Computed values

4H-SiC(0001) fully OH-covered, one OH per top Si atom, reaction O-H* + ZnEt2 → O-ZnEt* + C2H6 (first ligand exchange), calculated in a cell of 0.98 square nanometers by r²SCAN+rVV10 (remark: on the hexagonally stacked one of this polytype's two terraces) => TS bond length of the new H-C bond 1.41 Å, TS bond length of the new Zn-O bond 2.86 Å, TS bond length of the scissile O-H bond 1.23 Å, TS bond length of the scissile Zn-C bond 2.12 Å, transition-state ν_imag (lower bound) 1002 cm-1